First-principles data

WCoGe (space group P-62m, no. 189), no spin by r2SCAN meta-GGA (remark: doubtful: it includes the strain energy of another functional's geometry) -> ΔE vs. the FM-initialized calculation 131.0 meV per Co atom
Ni7Au (space group Fm-3m) by MACE-MPA-0 (machine-learned potential) -> average volume per atom 11.8 Å³/atom